At the MACE-MPA-0 (machine-learned potential) level, an iron substitutional on nickel (site 4 of 4) in Ni9Sn2Sb (space group P4/mmm) (on 1 of 36 sublattice sites) shows a substitution energy E_sub of 0.61 eV.

At the BLYP level, SrMgIn3 (space group F222) shows a density of states N(E) averaged over approximately EF ± 0.4 eV of 0.355 states/eV per atom.

According to MACE-MPA-0 (machine-learned potential), Cs substituting for Rb in Rb2TeO2F4 (space group I4/m) (1 in 8) has a substitution energy E_sub of -0.05 eV.

According to PBEsol, the (110) surface of orthorhombic Mo2C (3.7 Å thick layer) has a density of states N(E) averaged over approximately EF ± 0.2 eV of 1.034 states/eV per atom.

At the PBEsol level, a neutral vacant aluminum site (site 1 of 2) in TaRu5Al4 (space group P-1) (30-atom host supercell) shows a density of states N(E) averaged over approximately EF ± 0.4 eV of 0.758 states/eV per atom.

According to r²SCAN, AcGaF6 (space group R-3m) has a ΔEf of -3.74 eV per atom.

According to optB88-vdW, the (11-20) surface of MgLa2SnO6 (space group R-3) (5.7 Å thick layer) has an ionization energy of 5.81 eV.

At the MACE-MPA-0 (machine-learned potential) level, TiNb2TaC4 (space group P4/mmm) shows a Hill-averaged shear modulus GH of 203.3 GPa, a Hill Young's modulus EH of 505.1 GPa, an elastic tensor component C11 of 677.8 GPa, an elastic tensor component C12 of 156.5 GPa, an elastic tensor component C13 of 150.6 GPa and an elastic tensor component C33 of 665.7 GPa.

At the HISS level, BaRuAs (space group P4/nmm) shows a calculated bandgap energy of 0.00 eV.

At the HISS level, a lead substitutional on indium in Sc6In2O (space group Fm-3m) (on 1 of 8 sublattice sites) shows a density of states N(E) averaged over approximately EF ± 0.4 eV of 0.867 states/eV per atom.

At the HSE06+D3(BJ) level, Bi substituting for Te (site 1 of 3) in In8Te3Se4S (space group Pm) (1 in 6) (remark: doubtful) shows a calculated largest gap near EF of 0.618 eV.

According to DD-r2SCANH, Rb3KNa2Li2Te4 (space group Fmm2) has a calculated bandgap energy of 3.80 eV.

According to PBEsol, a neutral vacant palladium site (site 3 of 3) in Ca4RhPd3 (space group P4/mmm) (32-atom host supercell) has a density of states N(E) averaged over approximately EF ± 0.4 eV of 0.404 states/eV per atom.

At the HSE06 level, PdAuNiSn2 (space group P3m1) (remark: doubtful: it includes the strain energy of another functional's geometry) shows a ΔEf of -0.35 eV per atom.

At the r²SCAN level, an indium substitutional on zinc in LaHg2Zn (space group Fm-3m) (on 1 of 8 sublattice sites) shows a density of states N(E) averaged over approximately EF ± 0.4 eV of 0.413 states/eV per atom.

According to HSE06, a neutral aluminum antisite on the silver site (next to 2 Ag, 5 Al and 5 Co) in Co3Ag2Al3 (space group C2) (32-atom host supercell) has a density of states N(E) averaged over approximately EF ± 0.4 eV of 0.201 states/eV per atom, a spin polarization near EF of 2.80 %, a net magnetic moment of the simulation cell (spin only) of 20.44 μB and a largest local magnetic moment (spin contribution) of 1.898 μB.